Simulation summary

With ωB97M-V/SMD//B3LYP-D4, we obtain for hydrolysis of Si(CH3)(NH2)2–NHSiH3 (a cluster mimicking SiCN) at the Si–N bond promoted by NH3(aq) (microsolvated by 3 extra waters, 1 mol/L etchant, associative route) (remark: this method missed its lab check) an electronic energy of the third intermediate relative to the separated reactants (adduct) of -28.3 kJ/mol, an electronic energy of the fourth transition state relative to the separated reactants (H transfer) of -24.7 kJ/mol, an electronic energy of the fourth intermediate relative to the separated reactants (adduct) of -38.7 kJ/mol, an electronic energy of the fifth transition state relative to the separated reactants (Si-N breaks) of -39.7 kJ/mol and an electronic energy of the product complex relative to the separated reactants of -96.1 kJ/mol.